Calculations on Ni4Zn(10-11) in #166 (6.5 Å thick film) with HISS (remark: doubtful: it includes the strain energy of another functional's geometry) yield a surface energy of 1.01 J/m².
With TM, we obtain for GaInTe(11-20) in #156 (10.4 Å thick film) (remark: doubtful: it includes the strain energy of another functional's geometry) a surface energy of 0.42 J/m².
With SG4, we obtain for the (100) surface of Ca3Cu2Al7 in C2/m (13.5 Å film) (remark: doubtful: it includes the strain energy of another functional's geometry) a surface energy of 1.18 J/m².
Calculations on BaGa2Ir(11-20) in #166 (4.3 Å thick film) with PBEsol yield a surface energy of 0.88 J/m².
Calculations on the (001) surface of Rb2ZrCl2I4 in C2/m (6.4 Å film) with MS0 (remark: doubtful: it includes the strain energy of another functional's geometry) yield a surface energy of 0.03 J/m².
With HSE12s, we obtain for Mo4Ta4W3(110) in #12 (13.3 Å thick film) (remark: doubtful: it includes the strain energy of another functional's geometry) a surface energy of 3.41 J/m².
Calculations on Ag2AlY(110) in #225 (4.8 Å thick film) with LDA (remark: doubtful: it includes the strain energy of another functional's geometry) yield a surface energy of 1.41 J/m².
With vdW-DF2, we obtain for the (0001) surface of Mg2Ga in P63/mmc (14.4 Å film) a surface energy of 0.43 J/m².
With LDA, we obtain for HfMoO8V2(100) in #35 (9.8 Å thick film) (remark: doubtful: it includes the strain energy of another functional's geometry) a surface energy of 1.22 J/m².
Calculations on Br5SbSr4(100) in #12 (9.2 Å thick film) with r2SCAN+D3(BJ)-ATM+SOC (remark: doubtful: it includes the strain energy of another functional's geometry) yield a surface energy of 0.22 J/m².
Calculations on AgGeSc(10-10) in #189 (19.7 Å thick film) with LDA (remark: doubtful: it includes the strain energy of another functional's geometry) yield a surface energy of 1.58 J/m².
With HSE06, we obtain for the (100) surface of Np2Ni2In in P4/mbm (10.5 Å film) (remark: not the ground state; doubtful: it includes the strain energy of another functional's geometry) a surface energy of 1.10 J/m².
Calculations on the (010) surface of Bi3PS3 in P21/m (10.2 Å film) with r2SCAN (remark: doubtful: it includes the strain energy of another functional's geometry) yield a surface energy of 0.52 J/m².
Calculations on O8Sn3Sr2(110) in #12 (16.7 Å thick film) with rigid-ion Morse (force field) yield a surface energy of 1.22 J/m².
Calculations on B6Ba(311) in #221 (6.4 Å thick film) with HSE12s (remark: doubtful: it includes the strain energy of another functional's geometry) yield a surface energy of 2.47 J/m².
Calculations on the (110) surface of MnRu5Ga4 in P4/mmm (8.4 Å film) with PBEsol yield a surface energy of 2.14 J/m².
Calculations on ordered W0.5Mo0.5(100) in #129 (11.1 Å thick film) with MACE-MPA-0 (machine-learned potential) yield a surface energy of 3.04 J/m².
With MEAM (force field), we obtain for Ag4Zr(110) in #87 (9.2 Å thick film) a surface energy of 1.12 J/m².
Calculations on CoCu(10-11) in #166 (4.3 Å thick film) with PBEsol yield a surface energy of 2.32 J/m².
With HSE06, we obtain for the (110) surface of MgScZr2 in P4mm (6.7 Å film) (remark: doubtful: it includes the strain energy of another functional's geometry) a surface energy of 1.38 J/m².
Calculations on RuTi4(10-10) in #166 (7.7 Å thick film) with r2SCAN yield a surface energy of 2.42 J/m².
With PBEsol, we obtain for the (100) surface of LaBi2Sb2 in Cmcm (9.0 Å film) a surface energy of 0.63 J/m².
Calculations on RhSb2Sr6(10-10) in #189 (22.5 Å thick film) with MS-B86bl (remark: doubtful: it includes the strain energy of another functional's geometry) yield a surface energy of 0.34 J/m².
With HSE06, we obtain for the (11-20) surface of CdS in R3m (6.2 Å film) a surface energy of 0.41 J/m².
With LDA, we obtain for gamma-CuTi-type AgTi(101) (13.5 Å thick film) (remark: doubtful: it includes the strain energy of another functional's geometry) a surface energy of 2.01 J/m².
Calculations on Fe4Sn6Y(001) in #121 (4.7 Å thick film) with r2SCAN yield a surface energy of 0.79 J/m².
Calculations on CdGeK2Se4(100) in #121 (7.9 Å thick film) with MACE-MPA-0 (machine-learned potential) yield a surface energy of 0.18 J/m².
With WC, we obtain for PdV5(010) in #12 (9.1 Å thick film) (remark: doubtful: it includes the strain energy of another functional's geometry) a surface energy of 2.98 J/m².
With MACE-MPA-0 (machine-learned potential), we obtain for AsCo2PSr(100) in #107 (5.7 Å thick film) a surface energy of 1.32 J/m².
Calculations on AgAu6In2(100) in #136 (13.3 Å thick film) with r2SCAN yield a surface energy of 0.95 J/m².
With SOGGA, we obtain for Co2IrPt(11-20) in #166 (7.9 Å thick film) (remark: doubtful: it includes the strain energy of another functional's geometry) a surface energy of 2.85 J/m².
Calculations on AuMg3Pd2Sc3(10-10) in #189 (6.2 Å thick film) with TM (remark: doubtful: it includes the strain energy of another functional's geometry) yield a surface energy of 1.48 J/m².